Computed values

Q: What does BEEF-vdW give for In2BiSbS4 (P2/m) (remark: doubtful: it includes the strain energy of another functional's geometry)?
A: The formation energy referenced to the R-3m phases of InBiS2 and InSbS2 is -0.714 meV per atom.

Task: estimate the PBEsol result for rhombohedral Bi3 In4 S8 Sb1 (R-3m) (remark: doubtful: the cell and its end members may not have kept one structure).
Answer: formation energy referenced to the R-3m phases of InBiS2 and InSbS2 -0.472 meV per atom